- Sc2Hf2CuAg3 (No. 107): PBEsol formation energy -0.11 eV per atom
- Zr3GeO8 (No. 121), neutral O monovacancy (V(O)) (3-fold site), supercell of 24 atoms: PBE mean outward shift of the defect site's first shell of neighbours -0.027 Å, largest shift of a host atom 0.178 Å